Task: estimate the HSE06 result for rhombohedral Sn2BiSbS5 (space group #160) (remark: doubtful: it includes the strain energy of another functional's geometry).
Answer: formation energy -0.27 eV/atom

Q: What does PET-OMat-S (machine-learned potential) give for hexagonal NiAu3 (space group #194)?
A: The formation energy is 0.07 eV/atom.

Q: What does r²SCAN+SOC give for tetragonal MoRh6Al (space group #123)?
A: The formation energy is -0.42 eV/atom.

Q: What does PBEsol give for KNaSbH (space group P3m1)?
A: The formation energy is -0.28 eV/atom.

Q: What does r2SCAN give for LiRhSe2 (space group R-3m)?
A: The formation energy is -0.82 eV/atom.

Task: estimate the r2SCAN result for orthorhombic ordered PtCd0.5Zn0.5 (space group #47).
Answer: formation energy -0.49 eV/atom

Q: What does HSE06 give for tetragonal CaMg2Pt3 (space group #123)?
A: The formation energy is -0.90 eV/atom.

Task: estimate the MACE-MPA-0 (machine-learned potential) result for Pd2CdZn6 (space group P-62m).
Answer: formation energy -0.20 eV/atom

Q: What does RPA@r²SCAN give for CaSiO2S (space group P4mm)?
A: The formation energy is -2.48 eV/atom.

Q: What does WC give for hexagonal Ag5Se (space group #189) (remark: doubtful: it includes the strain energy of another functional's geometry)?
A: The formation energy is 0.03 eV/atom.

Q: What does LDA give for tetragonal ordered LiMg0.5Cd0.5As (space group #115) (remark: doubtful: it includes the strain energy of another functional's geometry)?
A: The formation energy is -0.62 eV/atom.

Task: estimate the r²SCAN+rVV10 result for rhombohedral CuGeAsSe (space group #160).
Answer: formation energy -0.18 eV/atom

Q: What does LDA give for monoclinic CaMg2Y3Te3Se3 (space group #8) (remark: doubtful: it includes the strain energy of another functional's geometry)?
A: The formation energy is -1.42 eV/atom.

Q: What does TM give for HfVTi2N4 (space group Cmmm)?
A: The formation energy is -1.65 eV/atom.

Q: What does HSE06 give for tetragonal LuSc3Zn2In2 (space group #107)?
A: The formation energy is -0.46 eV/atom.

Q: What does LDA give for trigonal HfTiOS (space group #164) (remark: doubtful: it includes the strain energy of another functional's geometry)?
A: The formation energy is -2.10 eV/atom.

Q: What does r2SCAN give for tetragonal AgBSe2 (space group #122)?
A: The formation energy is -0.13 eV/atom.

Q: What does PBEsol give for trigonal YCuSSe (space group #156)?
A: The formation energy is -1.34 eV/atom.

Q: What does PBEsol give for orthorhombic Ta2TiAl9 (space group #69)?
A: The formation energy is -0.36 eV/atom.

Q: What does vdW-DF2 give for rhombohedral RbBa2TlI6 (space group #146)?
A: The formation energy is -1.84 eV/atom.

Q: What does r2SCAN give for trigonal MgBeZn2S4 (space group #156)?
A: The formation energy is -1.16 eV/atom.

Task: estimate the PBEsol result for trigonal LaAu2AgGa2 (space group #164).
Answer: formation energy -0.54 eV/atom

Q: What does PBEsol give for cubic Zn6SnO8 (space group #225)?
A: The formation energy is -1.39 eV/atom.

Task: estimate the LDA result for hexagonal HfPdSi (space group #189) (remark: doubtful: it includes the strain energy of another functional's geometry).
Answer: formation energy -0.97 eV/atom